When a Zn_Al center in wurtzite AlN in P63mc (charge 0, spin 1/2, about C3v symmetry, nucleus: Al with 4 N at 1.89 to 1.90 Å, 4.91 Å from the atom with the most spin, mean of 3 alike) is calculated with hybrid DFT (HSE06), the e²qQ/h of ²⁷Al is 1.17 MHz, the electric field gradient asymmetry parameter is 0.18, the net spin within the atom's Voronoi cell is 0.003 electrons, the N_p↑ − N_p↓ in the atom's PAW sphere is 0.002 electrons and the integrated d spin density inside the atomic PAW sphere is 0.001 electrons.